Simulation summary

When Hf2NbCN (R3m) is calculated with GGA-PBEsol, the resistivity times mean free path, ρλ (in the basal plane) is 34.59 10⁻¹⁶ Ω m², the resistivity times mean free path, ρλ (along c) is 25.32 10⁻¹⁶ Ω m², the Poisson's ratio (Hill average) is 0.257, the longitudinal speed of sound in a polycrystal is 5.817 km/s, the transverse speed of sound in a polycrystal is 3.326 km/s and the elastic Debye temperature is 462.6 K.

We ran GGA-PBEsol on Ta (Im-3m) (-1.2% uniaxial strain along [111]) and found that its resistivity times mean free path, ρλ (in the basal plane) is 4.106 10⁻¹⁶ Ω m², its resistivity times mean free path, ρλ (along c) is 4.151 10⁻¹⁶ Ω m², its energy relative to the unstrained cell is 1.250 meV/atom and its uniaxial stress, positive in tension is -2.020 GPa.

We ran GGA-PBEsol on face-centered cubic gold (+1.5% uniaxial strain along [111]) and found that its resistivity times mean free path, ρλ (in the basal plane) is 8.293 10⁻¹⁶ Ω m², its resistivity times mean free path, ρλ (along c) is 8.482 10⁻¹⁶ Ω m² and its uniaxial stress, positive in tension is 1.151 GPa.

We ran GGA-PBEsol on Mo2Si (P-3m1) and found that its resistivity times mean free path, ρλ (in the basal plane) is 8.316 10⁻¹⁶ Ω m² and its resistivity times mean free path, ρλ (along c) is 5.649 10⁻¹⁶ Ω m².